Task: estimate the HSE06 result for the point defect V_Au[0] in Pd2AuSn in P4/mmm (32-atom cell).
Answer: electronic DOS in a window of about ±0.4 eV centered on the Fermi energy 0.394 states/eV per atom

Q: What does PBEsol+SOC give for Mg substituting for Mo in scheelite-type BaMoO4 in I41/a (1 in 4) (remark: doubtful: the result may owe much to the strain of another method's geometry)?
A: The net magnetic moment of the simulation cell (spin only) is 2 Bohr magnetons and the largest local spin magnetic moment μ_spin is 0.427 Bohr magnetons.

Task: estimate the r2SCAN result for W3P2N in R32.
Answer: K0 281 GPa

Task: estimate the r2SCAN result for MoNi2Al (110) in P4/mmm (5.7 Å film).
Answer: electronic DOS in a window of about ±0.2 eV centered on the Fermi energy 0.764 states/eV per atom

Q: What does MACE-MPA-0 (machine-learned potential) give for Zr4TiAl3 in Fmmm?
A: The K0 is 110 GPa.

Q: What does PET-OMAD-S (machine-learned potential) give for Ta2NbMo9 in Immm?
A: The G_Hill is 83.49 GPa, the Hill-averaged Young's modulus is 224.4 GPa, the highest Γ-point phonon frequency of the simulation cell is 251.9 cm⁻¹, the formation energy referenced to the Fm-3m phases of NbMo3 and TaMo3 is -0.572 meV atom⁻¹, the ν_VRH is 0.344 and the longitudinal sound velocity vl (polycrystalline) is 5.510 km s⁻¹.

When Ti6O11 (P-1) is measured, the formation enthalpy is -5248.1 kJ/mol, or -3.1996 eV/atom (298 K).
Task: estimate the r2SCAN+D3(BJ)-ATM result for Magnéli phase Ti6O11 in P-1 (remark: doubtful: it includes the strain energy of another functional's geometry).
Answer: formation energy -3.32 eV atom⁻¹

Task: estimate the r2SCAN result for Pb3SnSe3Te (110) in P4mm (15.7 Å film).
Answer: calculated band gap Eg 0.40 eV